Calculated properties

formula & case & theory & remark & largest harmonic wavenumber of the hydrogen vibrations [cm^-1] & net atomic charge of H from Bader analysis [e] \\
\hline
H_i defect in amorphous In-Ga oxide, cation ratio In:Ga = 1:1 & charge -1, with H bonded to Ga at 1.71 Å, Ga at 2.00 Å, and 2.36 Å from the nearest O & r2SCAN & a learned potential made the glass; this method's wavenumbers just missed their lab check & 1444 & -0.51 \\
an O vacancy holding one H in amorphous In-Zn oxide (In:Zn = 2:1) & charge +1, with H bonded to In at 1.81 Å, In at 2.15 Å, and 2.58 Å from the nearest O & r2SCAN & a learned potential made the glass; this method's wavenumbers just missed their lab check & 1501 & -0.44 \\
H_i defect in amorphous Ga-Zn oxide, cation ratio Ga:Zn = 1:1 & charge -1, with H bonded to Ga at 1.60 Å, Zn at 1.75 Å, and 2.67 Å from the nearest O & r2SCAN & a learned potential made the glass; this method's wavenumbers just missed their lab check & 1913 & -0.46 \\
an O vacancy holding one H in amorphous In-W oxide (In:W = 14:1) & charge -1, with H bonded to In at 1.71 Å, In at 2.06 Å, and 2.38 Å from the nearest O & r2SCAN & a learned potential made the glass; this method's wavenumbers just missed their lab check & 1891 & -0.40 \\
H interstitial in low-density amorphous InGaZnO$_{4}$ (5.53 g/cm³) & charge -1, with H bonded to Zn at 1.56 Å, Zn at 1.81 Å, and 2.55 Å from the nearest O & r2SCAN & a learned potential made the glass; this method's wavenumbers just missed their lab check & 1750 & -0.39 \\
O vacancy occupied by a single H atom in a-Ga$_{2}$O$_{3}$ & charge -1, with H bonded to Ga at 1.52 Å, and 2.53 Å from the nearest O & r2SCAN & a learned potential made the glass; this method's wavenumbers just missed their lab check & 2103 & -0.34 \\
single H trapped at an O vacancy in amorphous Ga–Zn–O with an Ga:Zn cation ratio of 5:1 & charge -1, with H bonded to Ga at 1.55 Å, Ga at 1.86 Å, and 2.42 Å from the nearest O & r2SCAN & a learned potential made the glass; this method's wavenumbers just missed their lab check & 2076 & -0.46 \\
an O vacancy holding one H in amorphous In-Ga-Zn oxide (In:Ga:Zn = 4:1:1) & charge -1, with H bonded to In at 1.77 Å, and 2.64 Å from the nearest O & r2SCAN & a learned potential made the glass; this method's wavenumbers just missed their lab check & 1563 & -0.42 \\